Task: estimate the r²SCAN result for cubic PtSbSe(110) (P2_13, No. 198) (outermost layer Se, subsurface Pt2SbSe).
Answer: change in distance of the outermost Se atoms from the slab midplane on relaxation -0.05 Å

Q: What does HSE give for a disordered solid solution of Cd0.357Mg0.643SiAs2 (I-42d, No. 122)?
A: The calculated electronic band gap is 1.8 eV.

Q: What does r2SCAN with HSE06 band edges give for F incorporated on the O sublattice (FO) in rhombohedral Al4B6O15 (R3, No. 146) (site 9b at 0.17 0.8 0.9, in the growth that favours it most)?
A: The formation energy E_f of the defect with charge +1 for a Fermi level at the top of the valence band is -2.20 eV, the formation energy E_f of the defect with charge 0 for a Fermi level at the top of the valence band is 2.92 eV and the formation energy E_f of the defect with charge -1 for a Fermi level at the top of the valence band is 7.58 eV.

Task: estimate the r2SCAN+rVV10 with HSE06 band edges result for W incorporated on the Nb sublattice (WNb) in cubic Ag3NbS4 (P-43m, No. 215) (in the growth that favours it most).
Answer: formation energy E_f of the defect with charge +1 for a Fermi level at the top of the valence band 0.38 eV, formation energy E_f of the defect with charge 0 for a Fermi level at the top of the valence band 1.66 eV and formation energy E_f of the defect with charge -1 for a Fermi level at the top of the valence band 3.95 eV

Task: estimate the HSE result for tetragonal MgCdZn2S4(110) (I-42m, No. 121) (outermost layer Zn2S2, subsurface MgCdS2, from the bulk band edges).
Answer: electron affinity χ 3.9 eV

Q: What does r²SCAN give for a disordered solid solution of Co2Mn0.5V0.5Al (Fm-3m, No. 225)?
A: The mixing energy is -28.5 meV/atom, the mixing enthalpy interaction parameter is -0.455 eV per shared site, the net magnetic spin moment μ_spin is 0.75 μ_B/atom, the theoretical density is 7.10 g/cm^3 and the relative volume deviation from Vegard's law is 0.4 %.

Task: estimate the r2SCAN with HSE06 band edges result for Zn vacancy in LaZnPO (P4/nmm) (remark: further charges may be stable).
Answer: charge-state transition level (2+/0) referenced to the VBM 0.07 eV, charge-state transition level (2+/0) under the CBM 1.36 eV, charge-state transition level (0/2-) referenced to the VBM 0.25 eV and charge-state transition level (0/2-) under the CBM 1.18 eV

Q: What does r²SCAN give for a random alloy of Zr0.625Mn0.375O2 (P21/c)?
A: The cell volume per atom is 11 Å3/atom.

Q: What does HSE give for a N self-interstitial (N_i) in orthorhombic Be2PN3 (Cmc2_1, No. 36)?
A: The charge-state transition level (2+/1+) referenced to the VBM is 1.58 eV, the charge-state transition level (2+/1+) under the CBM is 4.74 eV, the charge-state transition level (1+/0) referenced to the VBM is 1.80 eV, the charge-state transition level (1+/0) under the CBM is 4.53 eV, the charge-state transition level (0/1-) referenced to the VBM is 2.44 eV and the charge-state transition level (0/1-) under the CBM is 3.89 eV.

Task: estimate the r2SCAN+rVV10 with HSE06 band edges result for Mg on Ga's site in Ag2InGaTe4 (I-4) (in the growth that favours it most).
Answer: ΔHf (EF = E_VBM + Eg/2) 0.25 eV

Task: estimate the r2SCAN+U result for rhombohedral Sr3Mn2O8(01-15) (R-3m, No. 166) (outermost layer O, subsurface 2 O).
Answer: filled surface-state position with respect to the VB maximum 0.21 eV and scalar surface stress ½ Tr f (positive if tensile) 1.1 N/m

Task: estimate the r²SCAN result for the calcium–magnesium anti-site defect pair in cubic Ca4MgAu (F-43m, No. 216) (charge: 0).
Answer: formation energy of a pair of neighbouring anti-site defects 0.48 eV

Q: What does HSE give for the (102) surface of CuTaS3 (Pnma) (ending in Cu over S, S, S, Ta, Ta, S and Cu, from the bulk band edges)?
A: The electron affinity χ is 4.4 eV.

Q: What does r2SCAN+rVV10 give for monoclinic Ba4RhO (P2/m, No. 10)?
A: The net moment μ_net of the free-standing layer is 1.01 μB per formula unit, the monolayer thickness between outermost atomic centers is 3.21 Å, the center-to-center distance between adjacent layers in the bulk is 7.38 Å and the shortest distance between atoms in adjacent layers is 4.70 Å.

Task: estimate the r²SCAN result for monoclinic lead orthophosphate(11-1) (C2/c, No. 15) (outermost layer O, subsurface PbO3).
Answer: filled surface-state position with respect to the VB maximum 0.11 eV and scalar surface stress ½ Tr f (positive if tensile) 0.5 N/m

Task: estimate the HSE result for a disordered solid solution of InGaSe (10.4% In) (P-6m2, No. 187).
Answer: calculated electronic band gap 1.8 eV

Q: What does r2SCAN with HSE06 band edges give for N on O's site in Zr3TiO8 (I-42m) (site 8i at 0.22 0.22 0.41)?
A: The emission FWHM at 300 K for electron capture in charge state 0 is 0.68 eV.

Task: estimate the HSE result for the (010) surface of Ge5Si11 (P1) (ending in Ge over Si and Si, from the bulk band edges).
Answer: ionization energy 5.2 eV

Task: estimate the r²SCAN result for tetragonal TaNi3Pt4(101) (I4/mmm, No. 139) (outermost layer half a layer of Ni, subsurface Pt, Ni, Pt and Ta).
Answer: surface energy per unit area 2.5 J/m²

Q: What does HSE give for Al incorporated on the Si sublattice complexed with As incorporated on the Si sublattice (AlSi–AsSi) in quartz (silicon dioxide) (P3_221, No. 154)?
A: The pairing energy (EF at the VBM, > 0 is attractive) is 0.27 eV, the pairing energy (EF at midgap, > 0 is attractive) is 1.33 eV, the pairing energy (EF at the CBM, > 0 is attractive) is -0.92 eV and the pairing energy (neutral defects, > 0 is attractive) is 4.46 eV.

Task: estimate the r2SCAN+rVV10 result for the (001) surface of Cs2DyCl5 (Pnma) (ending in Cs over Cl and 2 Cl, from the bulk band edges) (remark: 4f levels left out).
Answer: electron affinity χ 1.3 eV

Task: estimate the r²SCAN result for hexagonal FeCoAs(10-10) (P-62m, No. 189) (outermost layer Fe, subsurface As).
Answer: work function 4.4 eV

Task: estimate the r2SCAN with HSE06 band edges result for a vacancy on the O sublattice (VO) in monocalcium aluminate-II (site 4e at 0.49 0.66 0.56) (remark: further charges may be stable).
Answer: 300 K emission peak width (FWHM) for capture of a VBM hole by the 0 charge state 0.80 eV

Q: What does r²SCAN give for the (311) facet of chlorargyrite (silver(I) chloride) (outermost layer half a layer of Cl, subsurface Ag, from the bulk band edges)?
A: The ionization energy is 6.0 eV.
In the lab, AgCl (Fm-3m) shows an ionisation energy of 6 eV (photoemission threshold).

Q: What does r2SCAN with HSE06 band edges give for Al on Si's site in 27R-SiC (R3m) (site 3a at 0 0 0.44) (remark: further charges may be stable)?
A: The charge-state transition level (0/1-) referenced to the VBM is 0.53 eV and the charge-state transition level (0/1-) under the CBM is 2.39 eV.
As measured, SiC (phase not stated) has a defect level above the valence band of 200 meV, or 0.2 eV (for Al, acceptor, approximate, same for all polytypes) and a defect level above the valence band of 0.27 eV (for Al, acceptor).

Task: estimate the r2SCAN with HSE06 band edges result for a vacancy on the O sublattice (VO) in orthorhombic strontium orthostannate (Cmce, No. 64) (site 8f at 0 0.16 0.05, in the growth that favours it most) (remark: further charges may be stable).
Answer: formation energy E_f of the defect with charge +2 for a Fermi level at the top of the valence band -4.31 eV, formation energy E_f of the defect with charge +1 for a Fermi level at the top of the valence band -1.23 eV and formation energy E_f of the defect with charge 0 for a Fermi level at the top of the valence band 1.74 eV

Q: What does HSE give for Ca2AtCl3 (C2/m)?
A: The calculated monolayer band gap is 4.81 eV.

Task: estimate the r2SCAN with HSE06 band edges result for La incorporated on the Ca sublattice (LaCa) in rhombohedral Ba2CaC6O6N6 (R-3, No. 148) (in equilibrium with the phases into which the crystal would decompose) (remark: further charges may be stable).
Answer: formation energy E_f of the defect with charge +1 for a Fermi level at the top of the valence band -2.56 eV, formation energy E_f of the defect with charge 0 for a Fermi level at the top of the valence band 2.42 eV, formation energy E_f of the defect with charge -1 for a Fermi level at the top of the valence band 7.33 eV, formation energy E_f of the defect with charge -2 for a Fermi level at the top of the valence band 12.97 eV and formation energy E_f of the defect with charge -3 for a Fermi level at the top of the valence band 18.70 eV

Q: What does HSE give for hexagonal BaAgSb(0001) (P6_3/mmc, No. 194) (outermost layer half a layer of Ba, subsurface AgSb, from the bulk band edges) (remark: The ionisation energy lies outside the usual range, so it may be wrong)?
A: The electron affinity χ is 0.6 eV.

Task: estimate the r2SCAN with HSE06 band edges result for H at an interstitial site (H_i) in rhombohedral iridium trifluoride (R-3c, No. 167).
Answer: charge-state transition level (1+/1-) referenced to the VBM 1.52 eV and charge-state transition level (1+/1-) under the CBM 1.70 eV

Task: estimate the HSE result for the (110) surface of Sr2MnGe2O7 (P-421m) (ending in Sr over 2 O, from the bulk band edges).
Answer: electron affinity χ 1.7 eV

Task: estimate the r²SCAN result for hexagonal Ba12Cl5F19(10-10) (P-62m, No. 189) (outermost layer F, subsurface Ba, from the bulk band edges).
Answer: electron affinity χ 0.0 eV